At the r²SCAN level, vacancy-compensated Y-doped Pca2₁ Hf₀.₅Zr₀.₅O₂, Y on 6.25% of cation sites and vacancies on 1.56% of O sites (epitaxially strained to the (111) plane of the polar phase at 0% biaxial strain, in its own lowest-energy orientation, single Hf₁₅Zr₁₅Y₂O₆₃ SQS) (remark: not checked against measurements) shows a shortest edge of the pseudocubic cell of 5.069 Å, a middle edge of the pseudocubic cell of 5.113 Å and a longest edge of the pseudocubic cell of 5.271 Å. According to GGA-PBEsol, HfO₂:Y,Nb (6.25 and 6.25 cat%, respectively) in the monoclinic P21/c phase (epitaxially strained to the (001) plane of the polar phase at 0% biaxial strain, in its own lowest-energy orientation, single Hf₂₈Y₂Nb₂O₆₄ SQS) (remark: not checked against measurements) has a shortest edge of the pseudocubic cell of 5.029 Å, a middle edge of the pseudocubic cell of 5.236 Å and a longest edge of the pseudocubic cell of 5.268 Å.